Calculated properties

When interstitial Ag near the interface of amorphous HfO2 on amorphous InGaZn4O7 (3.7 Å into the amorphous InGaZn4O7 from interface 2, bonded to 4 O at charge +5, bonded to 3 O + 3 Zn at charge +1) is calculated with HSE06 (remark: one site in one model; a metastable level; the glass itself may hold the carrier; includes a wider rearrangement of the stack; involves a charge at which the stack's own anions bond to each other; the defect moves or rebonds away from this site; its depth differs with its charge; includes rebonding), the E − E_V of amorphous InGaZn4O7 for the vertical +4 → +3 transition is 1.88 eV, the ionic relaxation energy in charge state +3 after a vertical transition from charge state +4 is 1.07 eV and the ΔQ between the relaxed geometries of charge states +4 and +3 is 4.6 amu^½ Å.